DFT results

formula  space group  system  theory  remark  change in the relaxed work of separation per S atom (its segregation energy from the crystal to the new surface, negative if it embrittles) [eV]  relative change in the relaxed work of separation (from the pure crystal's) [%]
Mo  Im-3m  brittle cleavage along a (100) sheet of S solutes occupying Mo lattice sites, S coverage 2.52 atoms nm⁻² or 1 per 4 primitive 1×1 cells, no net cell charge, cleavage through a 1.58 Å interlayer gap  r2SCAN  this method missed its lab check; r2SCAN probably overstates the clean faces' magnetism  -3.08  -18.2